Computed values

| Crystal | Space group | Method | Relative energy vs. the Pmm2 ordering with 35% heteroatomic pairs [meV atom⁻¹] |
|---|---|---|---|
| triclinic Sn3ZnO4 | P-1 | DFT-LDA | -11.14 |